Task: estimate the BEEF-vdW result for CaZn2GaAl (C2).
Answer: theoretical band gap 0.00 eV

Task: estimate the HSE06 result for SnGeSi (Cm).
Answer: theoretical band gap 0.56 eV

Q: What does HSE03 give for AlB2-type ZrB2 (P6/mmm)?
A: The theoretical band gap is 0.00 eV.

Q: What does PBEsol give for Rb2TaNbO6 (Amm2)?
A: The theoretical band gap is 2.08 eV.

Q: What does HSE06 give for BaInGa3 (I-4m2) (+2% biaxial strain in the (001) plane)?
A: The theoretical band gap is 0.00 eV.

Q: What does HSE06 give for Ta2Ti2GeSi (P4mm) (constrained to the Ta2V2GeSi lattice)?
A: The theoretical band gap is 0.00 eV.

Q: What does HSE06 give for Li2Nb2Se3S (P3m1) (+1.5% strain applied along the [11-20] axis)?
A: The theoretical band gap is 1.02 eV.

Q: What does DD-r2SCANH give for AlBiSbInO6 (R3) (under 2 GPa)?
A: The theoretical band gap is 4.83 eV.